Calculated properties

Task: estimate the r2SCAN+rVV10//rev-vdW-DF2 result for the surface reaction Al(CH3)ClI* → Al(CH3)I* + Cl* on the Al-terminated γ-TiAl(110) surface (remark: the same calculation in rev-vdW-DF2 missed its lab check; the slab's lower magnetic state isn't used).
Answer: barrier height from the adsorbed reactant to the transition state 0.24 eV and energy of the activated complex relative to the reactant in the gas phase -1.71 eV

Task: estimate the r2SCAN+rVV10//rev-vdW-DF2 result for the reaction CO* → C* + O* on N-terminated ε-TaN(10-11) (remark: the same calculation in rev-vdW-DF2 missed its lab check).
Answer: barrier height from the adsorbed reactant to the transition state 0.67 eV and energy of the activated complex relative to the reactant in the gas phase -1.48 eV